Simulation summary

Q: What does B2GP-PLYP-D3(BJ)//ωB97X-D3(BJ) give for the gas-phase dissociation Ru(allyl)I → RuI + allyl (remark: not checked against measurements)?
A: The D_0 is 3.28 eV.

Task: estimate the harmonic transition-state theory on r2SCAN+rVV10//rev-vdW-DF2 result for the reaction Ru(PhEt)(chd)* + O* → Ru(PhEt)* + cyclo[CH(O)CH2CH2CHCHCH]* on Ru(10-15) (PhEt: ethylbenzene, chd: 1,3-cyclohexadiene) (remark: the same calculation in rev-vdW-DF2 missed its lab check on barriers; a bond is so stretched that an adsorbate may be little more than its pieces; the barrier may be far too high, as the path may not begin at the reactant's lowest pose; the path may not begin at the reactant's pose; DFT didn't follow the whole path).
Answer: log10 of the forward reaction rate per site in s⁻¹ at unit coverages and 200 °C -24.6, log10 of the forward reaction rate per site in s⁻¹ at unit coverages and 300 °C -18.1 and log10 of the forward reaction rate per site in s⁻¹ at unit coverages and 400 °C -13.5

Q: What does r2SCAN+rVV10 give for the reaction Ru(EtCp)2 → C14H17Ru* + H* (dissociative adsorption) on Ir(111) surface, no adsorbates or surface termination groups (1.02 nm² surface cell) (remark: other bonds change too)?
A: The d(H–C) at the TS (bond cleaved) is 1.50 Å and the lower bound on the size of the imaginary frequency along the reaction coordinate at the TS is 838 cm^-1.

Q: What does transition-state theory on ωB97M-V//PBE0-D3(BJ) give for the gas-phase reaction Ti(NMe2)3(OEt) → Ti(NMe2)3(OH) + C2H4 (remark: not checked against measurements)?
A: The log10(k∞/s⁻¹) at 200 °C is -17.0, the log10(k∞/s⁻¹) at 300 °C is -11.7 and the log10(k∞/s⁻¹) at 400 °C is -7.9.

Q: What does r2SCAN+rVV10 give for the reaction Si-H + HBr → Si-Br + H2 of one molecule with one Si-H bond in hydrogenated amorphous silicon nitride (SiN:H) with 20% H (modelled as Si44N62H26) (at one 1.48 Å bond picked as typical, with the attacked Si bonded to 1 H and 3 N, and the leaving H to 1 Si, at the transition state) (remark: the glass is a bond-switching model)?
A: The partial-Hessian imaginary frequency (remaining host atoms fixed) is 69 cm^-1, the Si(attacked)–H(leaving) distance is 2.11 Å, the d(Si–Br) between the attacked atom and the Br from the molecule is 2.94 Å, the interatomic distance between the reacting molecule's Br and the migrating H is 2.28 Å and the distance between the leaving H and the transferred H is 0.78 Å.

Q: What does r2SCAN+rVV10 give for a short-circuited W(110)/Hf₀.₅Zr₀.₅O₂(001)/W(110) capacitor with a polar Pca2_1 film (8 cation planes thick, ordered alloy, bcc W strained to fit the film, abrupt single-domain model, polarization counted from cubic fluorite, with Al in place of all the outermost cations and 1/2 O removed for each outermost cation at its top interface, polarized toward the top interface, at the interface that the polarization points away from) (remark: not checked against measurements)?
A: The d_int (last cation plane of the film to first plane of the electrode) is 2.79 Å, the corrugation of the electrode plane nearest the film is 0.22 Å, the areal charge density σ of the nearer electrode half from Bader analysis is 3.24 e/nm², the average atoms-in-molecules (AIM) charge q(O) of the film's outermost oxygen is -1.26 e and the height of the film's outermost O atom relative to its last cation plane is 1.48 Å.

Q: What does r2SCAN-D4//ωB97X-D3(BJ) give for the gas-phase dissociative electron attachment e⁻ + Si(OMe) → Si + OCH3⁻ (remark: not checked against measurements)?
A: The thermodynamic threshold energy at 0 K is 2.98 eV.

Q: What does r2SCAN ΔSCF give for an In atom (with a share of the trapped electrons; neighbours O at 2.21, 2.24 and 2.26 Å; nearest metal Zn at 2.76 Å; 3.15 Å from the defect) at interstitial H (charge -1; as a hydroxyl; nearest metals In at 2.6 Å, Zn at 2.7 Å, In at 2.7 Å, Ga at 3.0 Å and Ga at 3.1 Å) in amorphous InGaZnO4 of low density (4.75 g/cm³) (remark: not checked against measurements; a learned potential made the glass; metals trap two of the electrons, and in HSE06 such forms are almost never as stable as charge +1; without the cell's charged background, about 0.2 eV higher per unit of positive charge)?
A: The In 3d chemical shift in binding energy, referenced to the average of all In sites in the defect-free film is 0.01 eV.

Q: What does PBEsol ΔSCF on r2SCAN+rVV10 geometries give for a C atom (in C9H17HfN2O3; bonded to H, O and 2 C; one of 2 alike) of the adsorbed product of the step O-Hf(C5H5)(NMe2)2* + O3 → O-Hf(NMe2)2(C5H5O3)* (earlier: HfCp(NMe2)3 binds at O-H and loses NMe2 as HNMe2) on α-cristobalite SiO₂(101) surface with 4.9 single silanol groups per nm² (coverage 0.61 × 10¹⁴ cm⁻²) (remark: not checked against measurements; the product may have lower forms)?
A: The ΔE_B(C 1s) vs. C bonded to H, 2 C and Hf in HfCp(NMe2)3(g) is 1.65 eV.

Task: estimate the DFT (LDA) result for Er-substituted wurtzite AlN (8.33% cation-site substitution) (zero external stress, random alloy modelled by one Al₄₄Er₄N₄₈ SQS) (remark: the same calculation in r2SCAN+rVV10 missed its lab check).
Answer: thickness-mode electromechanical coupling coefficient kt² 10.4 %

Q: What does PBE0-D3(BJ)//ωB97X-D3(BJ) give for the polar dissociation ClNO₂ + e⁻ → O⁻ + ClNO⁺ (weakly associated fragments) + e⁻ in the gas phase (remark: not checked against measurements)?
A: The thermodynamic threshold energy at 0 K is 12.54 eV.

Q: What does ωB97M-V//r2SCAN+rVV10 give for AlCl3 adsorbed on AlN(0001), with OH on three in four of the top Al atoms and H2O on the rest (coverage 1.00 per nm², intact) (remark: not checked against measurements; the slab has an unscreened polarization field; counts from the monomer, though the vapour can be largely dimers; the surface is metastable, as it has a lower form; a bond of the surface opens)?
A: The adsorption energy, defined as E(adsorbate/surface) − E(surface) − E(free adsorbate) is -2.90 eV.

Q: What does HSE06 on r2SCAN geometries give for an O vacancy (charge +1; the missing O was bonded to 3 In and 1 Zn; nearest metals Zn at 1.9 Å, In at 2.1 Å, In at 2.4 Å, In at 2.7 Å and Zn at 3.6 Å) in amorphous In-Ga-Zn oxide (In:Ga:Zn = 1:1:2) (remark: not checked against measurements; a learned potential made the glass; it may ionize in a larger cell; this form is never the stable one in HSE06)?
A: The second-moment width √M_2 of the full In, Ga and H ESR hyperfine envelope is 408.2 mT, the standard deviation of the full EPR spectrum due to In, Ga and H hyperfine splittings excluding the largest-contributing nucleus is 31.5 mT and the spin participation ratio (as a fraction of a cell of about 160 atoms) is 0.046.

Task: estimate the r2SCAN + SOC result for PdBi (Cmc21) (r2SCAN structure, axes b < a < c).
Answer: ballistic-limit conductance per cross-sectional area, current crossing the (111) plane 0.490 ×10¹⁵ S/m²

Q: What does ωB97M-V/C-PCM//B3LYP-D4 give for the aqueous cleavage of the Ge-Ge bond of GeH(GeH3)2-GeH3 (a cluster model of germanium) by OH⁻ (3 further explicit waters, etchant at 1 mol/L, direct path with no adduct) (remark: this method missed its lab check; no saddle was found, so a constrained structure stands in for it; in ωB97M-V/SMD it lies below a neighboring minimum, so is no barrier from that side)?
A: The Gibbs energy at 25 °C of transition state 1 (Ge–O formation with Ge–Ge scission) with respect to the infinitely separated reactants is 85.7 kJ mol⁻¹.

Task: estimate the RPBE//rev-vdW-DF2 result for breakdown of CNC(CH₃)NC already adsorbed on rhodium (111) into CH₃CNC* and CN* (remark: not checked against measurements).
Answer: reaction energy relative to isolated adsorbed species, without coadsorbate interactions 1.54 eV

Q: What does PBEsol on r2SCAN geometries give for vacancy-mediated migration of rhodium in NiAl (Pm3̄m, cubic) (substituting for Al, as a complex with a vacant Al site) (remark: not checked against measurements; a lower, disordered structure isn't counted)?
A: The E_b(solute–vacancy), with E_b > 0 for attraction is 0.31 eV.

Q: What does r2SCAN+rVV10 give for Hf-doped wurtzite Al₀.₇₅Sc₀.₂₅N with Hf on 6.25% of cation sites and charge-compensating vacancies on 2.08% of cation sites (zero external stress, random alloy modelled by one Al₃₂Sc₁₂Hf₃N₄₈ SQS) (remark: this method missed its lab check)?
A: The optical dielectric constant normal to the c-axis is 4.99 and the high-frequency relative permittivity ε_∞ along c is 5.28.

Task: estimate the ωB97M-V//ωB97X-D3(BJ) result for the gas-phase dissociative ionization e⁻ + InMe2(NH2) → InMe2 + NH2⁺ + 2 e⁻ (remark: not checked against measurements).
Answer: thermodynamic threshold energy at 0 K 14.41 eV

Task: estimate the HSE06 ΔSCF on r2SCAN+rVV10 geometries result for a Cl atom (in Cl3Si; bonded to Si; accepting an H bond from O; one of 3 alike) of the adsorbed product of the step O-H* + SiCl4 → O-SiCl3* + HCl on hydroxylated α-Al₂O₃(0001) termination with 15.3 μ-OH/nm² (coverage 0.73 × 10¹⁴ cm⁻²) (remark: its lab check passed, but had no case like this; the product may have lower forms).
Answer: Cl 2p3/2 binding energy (referenced to the vacuum level of the adsorbate-free surface, calibrated to one measured line) 204.62 eV

Task: estimate the DFT-HSE06 result for Ga_Hf defect near the interface between amorphous HfO₂ and the amorphous InGaZn₄O₇ beneath it (layer: amorphous HfO₂, distance from interface 1: 6.1 Å, bonded atoms: 7 O) (remark: one site in one model; a metastable level; includes a wider rearrangement of the stack; this method missed its lab check; includes rebonding).
Answer: ΔQ = (Σ m_i ΔR_i²)^½ between charge states +1 and 0 22.3 amu^½ Å

Q: What does DFT-r2SCAN give for an O atom (bonded to 2 In and 1 Ga; 2.46 Å from the defect) at interstitial H (charge -1; as H on metal; nearest metals Ga at 1.5 Å, Ga at 3.0 Å, In at 3.0 Å, Ga at 3.1 Å and Ga at 3.2 Å) in a-InGaO (In:Ga = 3:1) (remark: such values missed their lab check; a learned potential made the glass; usually not the lowest form at this charge)?
A: The ¹⁷O quadrupole coupling constant (C_Q) is 5.94 MHz and the asymmetry parameter of the nuclear quadrupole interaction is 0.31.

Task: estimate the optB88-vdW//rev-vdW-DF2 result for the PO adsorbate on the Ni/Si-terminated NiSi(111) facet (remark: the same calculation in rev-vdW-DF2 missed its lab check).
Answer: E_form (ref. H₂O(g), PH₃(g), H₂(g)) -1.81 eV

Q: What does r2SCAN+rVV10 give for initially bare Si0.5Ge0.5(100), with buckled dimers (p(2×2)), after adsorbing 6.5 HCl per nm² (1.23 nm² cell) (remark: a rebuilt layer, which a real surface needn't reach; one random arrangement of the alloy)?
A: The mean Bader charge before the modification, lifted surface Si bonded to 3 Cl of the added atoms is 0.15 e, the mean Bader charge of lifted surface Si bonded to 3 Cl from the added atoms, after modification is 2.25 e, the mean d(Si–Ge) of intact back bonds before modification (lifted surface Si bearing 3 added Cl) is 2.443 Å and the Si–Ge bond length following modification, averaged over the intact back bonds of raised surface Si bonded to 3 added Cl is 2.365 Å.

Task: estimate the DFT-HSE06 result for the (Al_Ga + V_Ga) complex in beta-Ga₂O₃ (charge -1, spin 1, on the Ga site with 4 O at a mean 1.84 Å and the Ga site with 4 O at a mean 1.84 Å, about C2h symmetry, nucleus: Ga with 6 O at 1.92 to 2.09 Å, 1.97 Å from the atom with the most spin, mean of 4 alike).
Answer: ⁶⁹Ga quadrupolar coupling constant C_Q 11.9 MHz, nuclear quadrupole coupling asymmetry η 0.16, Voronoi atomic spin population ρ -0.006 electrons, integrated s spin density inside the atomic PAW sphere -0.005 electrons, integrated p spin density inside the atomic PAW sphere -0.007 electrons and d-orbital spin population in the atom's PAW sphere 0.002 electrons

Q: What does optB88-vdW//rev-vdW-DF2 give for the reaction Ru(CH2CHCH2)2(cod)(g) → Ru(s) + 17/2 C(s) + 11/2 CH4(g) (cod: 1,5-cyclooctadiene) (remark: this method missed its lab check, putting depositions too far uphill)?
A: The ZPE-uncorrected reaction energy (electronic energies only) is -6.31 eV, the reaction free energy at 200 °C with each gas at 1 bar is -9.70 eV, the reaction free energy at 300 °C with each gas at 1 bar is -10.33 eV and the reaction free energy at 400 °C with each gas at 1 bar is -10.94 eV.

Q: What does DFT-PBEsol give for fcc Al (r2SCAN lattice parameters and atomic positions)?
A: The ρλ at constant λ is 5.03 ×10⁻¹⁶ Ω m².

Task: estimate the r2SCAN+rVV10 result for an inhibitor layer of butylphosphonic acid (bound by BuPO3H2 + OH* → PC4H10O3* + H2O) on OH-terminated a-WO₃ (4.1 OH/nm²) as a model for tungsten native oxide (1.46 nm² slab cell, inhibitor loading 0.7 molecules/nm²) (remark: one patch of a glass that a learned potential made).
Answer: top of the occupied states of the slab on the absolute (vacuum) energy scale -7.84 eV and lowest unoccupied level of the slab relative to vacuum -5.03 eV

Task: estimate the r2SCAN-D4//ωB97X-D3(BJ) result for the gas-phase dissociative ionization e⁻ + GeMe(NH2)3 → Ge(NH2)3⁺ + CH3 + 2 e⁻ (remark: not checked against measurements).
Answer: thermodynamic threshold energy at 0 K 9.19 eV

Task: estimate the optB88-vdW//rev-vdW-DF2 result for the reaction acac* → CH3C(CH)O* + CH3CO* on Si-terminated CoSi2(111) (acac: acetylacetonate) (remark: not checked against measurements).
Answer: reaction energy relative to isolated adsorbed species, without coadsorbate interactions -0.34 eV

Task: estimate the RPBE result for Ni substituting for Al at the metastable form of the coincidence interface of NiAl(110) with N-terminated wurtzite AlN(000-1) (one antisite atom per 0.93 nm², matched at 8:11 surface cells, rotated by 12.4°, AlN strained by 3.7% and -2.7%) (remark: not checked against measurements; an idealized interface, with no sites tried inside the AlN; the clean interface may be only metastable).
Answer: solute binding energy at the most stable site relative to a substitutional site in bulk NiAl, negative if bound -0.49 eV

Q: What does DFT-r2SCAN give for the point defect Cu_Sn in cassiterite (SnO₂) (most stable configuration of each charge state) (remark: the spin is unsure; not checked against measurements)?
A: The relaxation volume ΔV_rel of the 0 charge state is -4.6 Å3.